Crystal & Space group & System & Method & Remark & Result \\
\hline
rhombohedral InGaO$_3$ & No. 155 & -1.5% isotropic strain within the (0001) plane & DFT-PBE & - & electron effective mass m* 0.17 m₀ \\
orthorhombic FeCoNi & No. 44 & under uniaxial strain of +0.5% in the [010] direction & PET-OMat-S (machine-learned potential) & - & atomic volume 11.1 Å³ per atom \\
β-Ge$_3$N$_4$ & No. 176 & (0001)-plane biaxial strain: -1.5%, cell clamped out of plane & DFT-PBE & - & E$_{strain}$ 8.814 meV per atom; mean in-plane normal stress in the tension-positive convention -6.897 GPa \\
hexagonal Rb$_5$AgTe$_3$ & No. 189 & P = 1 GPa & DFT-r2SCAN & doubtful & direction-averaged hole mass m$_h$ (harmonic mean) 2.027 m₀ \\